DFT results

Q: What does r2SCAN give for the (100) surface of Ba3Sr (C2/m) (6.1 Å film)?
A: The work function Φ is 2.22 eV.

Task: estimate the PBEsol result for the orthorhombic Ni2CuAl4 (010) surface (Amm2) (film 5.5 angstroms in thickness) (remark: doubtful: the cells may differ in a second way, such as a distortion that only some of them made, so their differences needn't come from the stated change).
Answer: work function Φ 4.28 eV

Q: What does HSE06 give for a film, in (110) orientation, of MgYPt2 (approximately 7 Å thick)?
A: The work function Φ is 3.79 eV.

Task: estimate the HSE06 result for the fluorite protactinium dioxide (110) surface (film 3.8 angstroms in thickness).
Answer: work function Φ 2.57 eV